Cs3AuGe4 [Pmmn], (100) surface, 10.7 Å film by HSE06 hybrid DFT => ⟨d_NN⟩ 2.912 Å, slab thickness between the outermost nuclei 9.989 Å, minimum distance between any two atoms 2.539 Å
Cd3Zn2S5 [C2, #5], (1 0 0) surface, 8.9 Å thick film by HSE06 hybrid DFT => ⟨d_NN⟩ 2.308 Å, slab thickness between the outermost nuclei 9.074 Å, minimum distance between any two atoms 2.129 Å
BaSrZnP2 [Cmc21], (100) surface, 6.4 Å film by r2SCAN meta-GGA => ⟨d_NN⟩ 2.644 Å, slab thickness between the outermost nuclei 6.141 Å, minimum distance between any two atoms 2.249 Å
Ti2W [P21/m, #11], (0 1 0) surface, 4.5 Å thick film by r2SCAN meta-GGA => ⟨d_NN⟩ 2.570 Å, slab thickness between the outermost nuclei 2.144 Å, minimum distance between any two atoms 2.511 Å
Cs2MoOF5 [I4mm, #107], (1 0 0) surface, 6.4 Å thick film by HSE06 hybrid DFT => ⟨d_NN⟩ 2.134 Å, slab thickness between the outermost nuclei 5.670 Å, minimum distance between any two atoms 1.686 Å
Ti2VSi3 [Amm2, #38], (0 1 0) surface, 3.7 Å thick film by r2SCAN meta-GGA => ⟨d_NN⟩ 2.515 Å, slab thickness between the outermost nuclei 1.979 Å, minimum distance between any two atoms 2.493 Å
Ca3Zn [Pnma, #62], (0 1 0) surface, 9.9 Å thick film by r2SCAN meta-GGA => ⟨d_NN⟩ 3.057 Å, slab thickness between the outermost nuclei 8.495 Å, minimum distance between any two atoms 3.027 Å
Sr2Ag6Sn [P-3m1, #164], (10-10) surface, 10.3 Å thick film by r2SCAN meta-GGA => ⟨d_NN⟩ 2.890 Å, slab thickness between the outermost nuclei 8.837 Å, minimum distance between any two atoms 2.748 Å
Fe2Co2Ni [I4mm, #107], (1 0 0) surface, 3.7 Å thick film by DFT (PBEsol) => ⟨d_NN⟩ 2.310 Å, slab thickness between the outermost nuclei 2.376 Å, minimum distance between any two atoms 2.184 Å
Ag2TcI6 [R-3, #148], free-standing 2D crystal, 2-layer by r2SCAN+rVV10 => ⟨d_NN⟩ 2.759 Å, thickness excluding van der Waals radii 9.289 Å, average spacing between adjacent layers 6.164 Å
MgLa2VO6 [R-3], (11-20) surface, 8.3 Å film by HSE06 hybrid DFT => ⟨d_NN⟩ 1.978 Å, slab thickness between the outermost nuclei 7.536 Å, minimum distance between any two atoms 1.726 Å
ZrTiGeSi3 [C2, #5], (1 0 0) surface, 8.7 Å thick film by r2SCAN meta-GGA => ⟨d_NN⟩ 2.514 Å, slab thickness between the outermost nuclei 6.876 Å, minimum distance between any two atoms 2.381 Å